formula, space group, theory, result
Pt6AgIn8, R-3, r2SCAN, single-crystal elastic constant C15 -9.0 GPa
AcCl3 (actinium chloride), P6_3/m, r2SCAN+rVV10, B_0 32 GPa
C10H8CaCuO11, C2/c, HSE06, calculated electronic band gap 4.02 eV
LiEuPd2As2, P-3m1, r2SCAN, E_f -0.90 eV atom⁻¹
SrCuH3, Cmc2_1, r2SCAN shifted to the HSE06 gap, index of refraction for a-polarized light (589 nm) 2.48; refractive index along the b axis at 589 nm 2.47; index of refraction for c-polarized light (589 nm) 2.58
VMoSb4, Cm, r2SCAN, product of resistivity and electron mean free path along the least favourable axis 111 ×10⁻¹⁶ Ω m²
LaIrGeO, P4/nmm, r2SCAN, single-crystal elastic constant C11 197 GPa; single-crystal elastic constant C12 89.2 GPa; single-crystal elastic constant C13 72.1 GPa; single-crystal elastic constant C33 104 GPa; single-crystal elastic constant C44 43.2 GPa; single-crystal elastic constant C66 87.5 GPa
RbAm(CO3)2, C2/c, r2SCAN, cell volume per atom 14.3 Å3/atom
Cs3TlW2S8, P-3m1, r2SCAN+rVV10, valence-band separation E_v1 − E_v2 0.08 eV
ZrNiZn2, F-43m, r2SCAN, electronic DOS at the Fermi energy 0.37 per eV per atom
Ca2NiPd3As4, P-4m2, r2SCAN, electron occupation of the 3d subshell per nickel atom 8.9; E_F-referenced center of mass of the occupied Ni 3d partial DOS -1.63 eV; electron occupation of the 4d subshell per palladium atom 9.3; E_F-referenced center of mass of the occupied Pd 4d partial DOS -3.67 eV; electron occupation of the 4s subshell per arsenic atom 1.7; E_F-referenced center of mass of the occupied As 4s partial DOS -11.42 eV
Pd3Zn5, Fmmm, r2SCAN, lightness in the CIE L*a*b* color space 82; a* (CIELAB colour) 3; b* coordinate in CIELAB colour space 15; C*_ab 15